Simulation summary

Al$_3$Cu$_2$ (P$\bar{3}$m1) (+2% uniaxial strain along [11-20], other dimensions held) was studied in EAM (force field) (remark: without LO-TO splitting), where its highest zone-center phonon frequency equals 387 cm-1.

Within MACE-MPA-0+D3(BJ) (machine-learned potential), CuAlSe2 (Pm) (at 0.5 GPa) (remark: without LO-TO splitting) is found to have a highest zone-center phonon frequency of 334 cm-1.

Within PET-OMat-S (machine-learned potential), Br$_5$ClNa$_2$Ru (I4mm) (remark: without LO-TO splitting) is found to have a highest zone-center phonon frequency of 316 cm-1.

Within r²SCAN, Ag$_2$Cl$_3$Cs (Immm) (remark: without LO-TO splitting) is found to have a highest zone-center phonon frequency of 221 cm-1.

Fe2In3 (P-3m1) was studied in r²SCAN (remark: without LO-TO splitting), where its highest zone-center phonon frequency equals 232 cm-1.

magnesium cyanamide (I$\bar{4}$2d) was studied in PBEsol (remark: without LO-TO splitting), where its highest zone-center phonon frequency equals 2128 cm-1.

Within PBEsol, Cd$_3$MgSeTe$_3$ (Pmm2) (-1% uniaxial strain along [010]) (remark: without LO-TO splitting) is found to have a highest zone-center phonon frequency of 267 cm-1.

Within rVV10, OF2 (I41/amd) (remark: without LO-TO splitting) is found to have a highest zone-center phonon frequency of 922 cm-1.